Simulation summary

compound & symmetry & theory & free-carrier plasma frequency [eV] & root mean square (RMS) electron velocity on the Fermi surface [×10⁵ m/s] & interconnect figure of merit ρλ [×10⁻¹⁶ Ω m²] & minimum unscreened plasma frequency [eV] & largest principal value of ωp [eV] & product of bulk resistivity and mean free path (ρ0λ) along the optimal axis [×10⁻¹⁶ Ω m²] \\
\hline
orthorhombic Ga₃Zr₄Ge & Pmm2 & DFT (r2SCAN) & 3.91 & 4.84 & 16.0 & 2.84 & 5.20 & 8.80 \\
orthorhombic Fe₃Y₂ & Cmce & DFT (r2SCAN) & 1.79 & 1.82 & 30.6 & 0.91 & 2.12 & 22.5 \\
monoclinic AlCrV₄ & P2/m & DFT (r2SCAN) & 2.50 & 2.07 & 17.3 & 2.21 & 2.77 & 14.8 \\
orthorhombic InNi₄Si & Pmc2₁ & DFT (r2SCAN) & 2.83 & 3.36 & 22.0 & 2.29 & 3.58 & 14.2 \\
orthorhombic GaZn₂Au₄ & Cmcm & DFT (r2SCAN) & 7.43 & 11.5 & 10.6 & 5.94 & 8.12 & 9.17 \\
orthorhombic Cr₃Rb₂As₃ & Amm2 & DFT (r2SCAN) & 1.40 & 3.02 & 79.4 & 0.20 & 2.28 & 32.8 \\
orthorhombic Cu₁₂Sb₃AsS₁₆ & Amm2 & DFT (r2SCAN) & 0.75 & 2.06 & 196 & 0.70 & 0.80 & 181 \\
K4Au7Ge2 & R-3m & DFT (r2SCAN) & 2.58 & 5.27 & 42.7 & 2.20 & 3.20 & 29.7 \\